DFT results

alpha-quartz SiO2 (P3221, #154), Sc(Si) center, charge +1, spin 1, about C1 symmetry, nucleus: Sc with 5 O at 1.85 to 2.32 Å, part of the defect, 3.27 Å from the atom with the most spin by PBEsol on HSE06 geometries (remark: not checked against measurements; a lower, rearranged state exists) → ⁴⁵Sc quadrupolar coupling constant CQ 35.4 MHz
c-Si, Sc(i) center, charge +1, spin 1, about C3v symmetry, nucleus: Sc with 10 Si at 2.50 to 2.82 Å, part of the defect and with the most spin by HSE06 (remark: not checked against measurements; the ground state is unsure) → ⁴⁵Sc quadrupolar coupling constant CQ -5.38 MHz, ηQ 0.00